Computed values

(101) surface of α-cristobalite SiO2 with a single-silanol density of 4.9 nm⁻², C atom (in C6H19GaHfN3O2; bonded to 3 H and N; one of 6 alike) of the adsorbed product of the step Ga-O-H* + Hf(NMe2)4 → Ga-O-Hf(NMe2)3* + HNMe2 (earlier: GaMe3 binds at O-H and loses Me as CH4, then H2O replaces the grafted group's Me with OH, releasing CH4 (twice)), θ = 0.61 nm⁻²
functional: HSE06 ΔSCF on r²SCAN+rVV10 geometries
remark: its lab check passed, but had no case like this; the product may have lower forms
carbon 1s ionisation energy referred to the adsorbate-free surface's vacuum level after calibration against a single measured line: 291.21 eV